Computed values

| Compound | Space group | Case | Method | Remark | Overall reaction energy per removed atom [eV] |
|---|---|---|---|---|---|
| ScF3 (bulk) | Pm-3m | etch reaction ScF3(s) + 2 C2H6(g) → ScF(C2H5)2(g) + 2 HF(g) | rev-vdW-DF2//r²SCAN+rVV10 | only r2SCAN+rVV10 has a lab check's verdict | 8.44 |
| GaF3 (01-12) facet at its site of sixfold coordination | - | reaction Ga* + 3 F* + Si(CH3)3(OCH3)(g) → Ga vacancy + GaF2(OCH3)(g) + SiF(CH3)3(g) at a top Ga atom (originally bonded to 6 F), 2.01 nm^2 surface supercell | HSE06-D3(BJ)//r²SCAN+rVV10 | r2SCAN+rVV10 missed its lab check on which materials etch | 3.80 |
| β-ZrF4(100) bearing one additional ZrF4 unit | - | reaction Zr* + 4 F* + 3 iPrOH(g) → ZrF(OiPr)3(g) + 3 HF(g) at the added Zr atom (originally bonded to 6 F), 1.54 nm^2 surface supercell | ωB97M-V//r²SCAN+rVV10 | r2SCAN+rVV10 missed its lab check on which materials etch | 3.21 |